When Mo on the Ge site (MoGe) in Ge4 S3 Se1 (space group P1̄, triclinic) (an ordered alloy, on the 2i site with 3 S neighbours at a mean 2.44 Å) is calculated with DD-RSH-CAM, the highest stable charge is 1 e. When one impact of a neutral 50 eV Ar atom on Br/Si(100)-(2×1) (two Br per dimer, one on each atom) (incident along the normal, aimed at a point 0.1 Å from the highest Si atom, on a line that passes 0.77 Å from Br 2.1 Å above the top and 0.10 Å from Si at the top, slab at 0 K, at the moment of the greatest force on the projectile) is calculated with r²SCAN molecular dynamics (remark: one trajectory, not a mean), the force on the projectile is 74.3 eV/Å, the distance from the projectile to the nearest Br atom is 1.45 Å, the depth of the projectile (below the host's highest atom, negative above it) is -3.06 Å and the kinetic energy of the projectile is 17.00 eV. When the etch step (*Ge)(*GeH)(*Si)SiH + H2O2(g) → (*GeH)(*Si)SiH(OH) + *Ge(OH) (H2O2 breaking the Si-Ge back bond) on Si0.5Ge0.5(100)-(2×1), with one H on each dimer atom (at the Si that starts bonded to H at 1.49, Si at 2.36, Ge at 2.40 and Ge at 2.45 Å, whose 2.40 Å bond breaks, 1.22 nm² cell) is calculated with r²SCAN+rVV10 (remark: its k-points omit Γ, so the gap may be too wide; one random arrangement of the alloy), the calculated gap of the thin slab with its surface states (before the step) is 1.68 eV and the calculated gap of the thin slab with its surface states (after the step, with any gaseous product gone) is 1.82 eV. We ran ωB97X-D3(BJ) on the gas-phase ligand exchange TaCp(CO)4 + AlH3 → TaH(CO)4 + AlH2Cp and found that its Ta-C distance (reacting bond in the first reactant) is 2.39 Å, its Ta-C Mayer bond order (reacting bond in the first reactant) is 1.89, its Hirshfeld charge on the Ta in the first reactant is 0.17 e, its Al-H distance (reacting bond in the second reactant) is 1.59 Å, its Al-H Mayer bond order (reacting bond in the second reactant) is 0.95 and its Hirshfeld charge on the Al in the second reactant is 0.49 e. When a complex of N on the O site and Ga on the Mg site (NO–GaMg) in MgO (magnesium monoxide) (in its lowest form at each charge) is calculated with DFT-HSE06 (remark: the supercell may bias an open shell's anisotropy; not checked against measurements), the change in formation energy at a hydrostatic volume change of -1.5% (charge +1, Fermi level at the valence band top) is 35 meV, the change in formation energy at a hydrostatic volume change of +1.5% (charge +1, Fermi level at the valence band top) is -33 meV, the change in formation energy at -2% biaxial strain in the (001) plane in the most favourable orientation (charge +1, Fermi level at the valence band top) is 99 meV, the change in formation energy at +2% biaxial strain in the (001) plane in the most favourable orientation (charge +1, Fermi level at the valence band top) is -62 meV, the change in formation energy at -1% strain under uniaxial stress along [110] in the most favourable orientation (charge +1, Fermi level at the valence band top) is 20 meV and the change in formation energy at +1% strain under uniaxial stress along [110] in the most favourable orientation (charge +1, Fermi level at the valence band top) is -9 meV. We ran r²SCAN with semicore states on an O atom (bonded to 1 In and 2 Ga at 1.87 to 2.19 Å) in amorphous In-Ga oxide (In:Ga = 1:2) (defect-free, quenched sample 6) (remark: such values missed their lab check; a learned potential made the glass) and found that its quadrupole coupling C_Q of ¹⁷O is 5.03 MHz. We ran DD-PBE0 on HSE06 geometries on W on In's site next to Zn on Ga's site in InGaZnO4 (space group P2/m) (Ga and Zn ordered in rows, charge +1, spin 1/2, on the In site with 6 O at a mean 2.19 Å, about C1 symmetry, nucleus: W with 6 O at 1.87 to 2.07 Å, part of the defect and with the most spin) (remark: transition-metal guests' couplings missed their lab check; much of the isotropic part may be the PAW potential's error; the PAW potential made test molecules' isotropic parts too large; the orbital term is left out, and may be large; the isotropic part lacks core polarization) and found that its isotropic ¹⁸³W hyperfine coupling a is -151 MHz. When surface decomposition of CH₂CHCH* to CHCHCH* + H* on the Al termination of NiAl(100) is calculated with rev-vdW-DF2 (remark: not checked against measurements), the reaction energy (each species adsorbed separately) is -0.62 eV. When aqueous-phase rupture of the Si–Ge linkage in SiH(GeH₃)₂-GeH₃, a cluster mimicking SiGe, by HF₂⁻ in the presence of NH₄⁺ (3 further explicit waters, etchant at 1 mol/L, its parts already together, associative path) is calculated with ωB97M-V/C-PCM//B3LYP-D4 (remark: this method missed its lab check), the Gibbs energy of the reactant complex relative to the separated reactants (25 °C) is 40.3 kJ/mol, the Gibbs energy of the first transition state relative to the separated reactants (Si-F forms and 2 H transfers, 25 °C) is 79.3 kJ/mol, the Gibbs energy of the first intermediate relative to the separated reactants (adduct, 25 °C) is 68.4 kJ/mol, the Gibbs energy of the second intermediate relative to the separated reactants (with the bond broken and a new group on the center, 25 °C) is 98.6 kJ/mol, the Gibbs energy of the third transition state relative to the separated reactants (H transfer, 25 °C) is 100.1 kJ/mol and the Gibbs energy of the product complex relative to the separated reactants (25 °C) is -29.7 kJ/mol. When H interstitial within a freestanding 1T-PtS₂ monolayer is calculated with DFT-HSE06 (remark: the same atoms are lower as another defect; such sites, shapes and spins missed their lab check), the net spin moment (charge +1) is 2 μB, the distance from the H atom to its nearest neighbour, S (charge +1) is 1.35 Å, the Bader charge of the H atom (charge +1) is 0.04 e, the net spin moment (charge 0) is 1 μB, the distance from the H atom to its nearest neighbour, S (charge 0) is 1.36 Å and the Bader charge of the H atom (charge 0) is 0.08 e. When the system of one B atom and a single unsupported 1H-WSe₂ sheet without defects is calculated with HSE06-D3(BJ) on r²SCAN+rVV10 geometries (remark: r2SCAN+rVV10 missed the one such barrier measured; bonds of the sheet break open; a lower site may be missing; the top is no saddle, but the path's highest minimum; only between two bound sites, not for getting free; partly strain, at r2SCAN+rVV10's lattice constant), the barrier to pass through the sheet from its deepest site is 1.52 eV. When an O atom (neighbours Ga at 1.83 Å (which has 5 O), Ga at 1.83 Å (4 O), Ga at 1.93 Å (4 O); 2.93 Å from the defect) at an O vacancy holding one H (charge 0; as H on metal; the missing O was bonded to 3 Ga; nearest metals Ga at 1.6 Å, Ga at 1.8 Å, Ga at 2.3 Å, Ga at 3.3 Å and Ga at 3.7 Å) in amorphous Ga2O3 is calculated with DFT-r2SCAN (remark: a learned potential made the glass; this form is never the stable one in HSE06), the net s spin on the atom (in its PAW sphere) is 0.011 electrons and the net p spin on the atom (in its PAW sphere) is 0.040 electrons. When the aqueous reaction SiHF(SiH3)2 + NH2OH → SiHF(ONH2)(SiH3) + SiH4 (undissociated molecules at 1 mol/L in pure water, no explicit solvent) is calculated with LC-ωPBE-D3(BJ)/SMD//B3LYP-D4 (remark: checked against only a few measurements), the Gibbs energy of reaction at 25 °C is -86.1 kJ/mol. We ran r²SCAN with semicore states on an O atom (bonded to 3 In and 1 Zn at 1.96 to 2.24 Å) in amorphous In-Ga-Zn oxide (In:Ga:Zn = 3:1:1) (defect-free, quenched sample 7) (remark: such values missed their lab check; a learned potential made the glass) and found that its quadrupole coupling C_Q of ¹⁷O is -1.93 MHz. We ran rev-vdW-DF2 on an ordered monolayer of the phosphonic acid C18H39O3P (R-PO(OH)2 → RPO3* + H2, R = octadecyl) on adsorbate-free Pt(111) surface (5 molecules per nm², 1 per cell) (remark: this kind of calculation missed its lab check; such changes were mostly too negative) and found that its change in work function on coating is -1.78 eV. We ran r²SCAN+rVV10 on initially clean Au(111) after adsorption of 1.1 Cl atoms per nm² (0.87 nm² cell) (remark: from a provisional projection) and found that its mean ICOHP of the intact back bonds to Au before the modification (surface Au bonded to 1 Cl of the added atoms) is -0.68 eV and its mean ICOHP of the intact back bonds to Au after the modification (surface Au bonded to 1 Cl of the added atoms) is -0.63 eV.